{"compound": "LiZrRhSn", "space_group": "F-43m", "system": "(110) surface, 6.8 Å film", "method": "r2SCAN meta-GGA", "computed VBM–CBM gap [eV]": 0.00}
{"compound": "tetragonal La2Y2Sb3Bi", "space_group": "I4/mmm, no. 139", "method": "HSE06 hybrid DFT", "computed VBM–CBM gap [eV]": 0.00}
{"compound": "(001) monoclinic Au5In2 surface", "space_group": "C2/c, no. 15", "system": "11.3 Å thin film", "method": "r2SCAN meta-GGA", "computed VBM–CBM gap [eV]": 0.00}
{"compound": "Ga2Si2O7", "space_group": "C2/m", "system": "(110) surface, 4.8 Å film", "method": "HISS", "computed VBM–CBM gap [eV]": 5.99}